Simulation summary

TaRu2RhAl2 (P4mm), neutral Rh vacancy (site 2 of 2), 48-atom cell / BEEF-vdW / density of states within about 0.4 eV of the Fermi level 0.615 states/eV per atom
TeSe (P212121) / PBEsol+D3(BJ) (remark: doubtful) / density of states within about 0.4 eV of the Fermi level 0.408 states/eV per atom
Hf3Zr2S6Te4 (P1, No. 1), neutral Te_S defect (site 6 of 6), 30-atom cell / HSE06+D3(BJ) / density of states within about 0.4 eV of the Fermi level 0.138 states/eV per atom
WTi2C2Si (P63/mmc), Bi substituting for Si, 1 in 8 / r2SCAN / density of states within about 0.4 eV of the Fermi level 0.451 states/eV per atom
HfZrIr3W (R3m, No. 160) / optB88-vdW / density of states within about 0.4 eV of the Fermi level 0.789 states/eV per atom
SrIrRh2In4 (C2/m, No. 12) / vdW-DF2 / density of states within about 0.4 eV of the Fermi level 0.529 states/eV per atom
V2W3CN4 (P3m1) / HSE06 / density of states within about 0.4 eV of the Fermi level 0.324 states/eV per atom
Nb3V2CN4 (P3m1) / v2-sregTM / density of states within about 0.4 eV of the Fermi level 0.398 states/eV per atom
GdNi2O4 (I41/a, No. 88) / r2SCAN / density of states within about 0.4 eV of the Fermi level 0.387 states/eV per atom / spin polarisation near the Fermi level -53.99 % / largest spin moment on one atom 6.749 μB
Y2IrNiZn (Imm2, No. 44) / PBEsol / density of states within about 0.4 eV of the Fermi level 0.635 states/eV per atom
Sc2Zr3C4 (C2/m, No. 12), Hf_Zr defect (6-fold site), 1 in 9 / LDA / density of states within about 0.4 eV of the Fermi level 0.401 states/eV per atom
Ir3Rh3TiAl (Fmmm, No. 69) / HSE06 / density of states within about 0.4 eV of the Fermi level 0.510 states/eV per atom / energy of mixing from Ir3Rh3Al2 and Ir3Rh3Ti2 in the Pmmm structure -19.87 meV/atom